We ran r2SCAN+U on Na2NiF4 (P21/c) (element: Na) and found that its hull distance of the fully Na-depleted structure is 96 meV/atom.